Simulation summary

compound, symmetry, system, method, remark, result
Hf4AuGeN2, P-6m2, -, MACE-MPA-0 (machine-learned potential), without LO-TO splitting, ω_max(Γ) 321 1/cm
WRh, P-1, -, GGA-PBEsol, -, DOS near EF (about ±0.4 eV) 0.728 states/eV per atom
RbEuS2, R-3m, "point defect P_S, on 1 of 14 sublattice sites", HSE, -, cell spin magnetic moment 41 μ_B; largest single-site spin moment (m_max) 6.244 μ_B
NaBTiO4, I-4, "(100) face, 12.3 Å slab", r²SCAN, -, avg. NN distance rNN 1.633 Å; slab thickness d between the centres of the outermost atoms 11.39 Å; min. internuclear distance 1.324 Å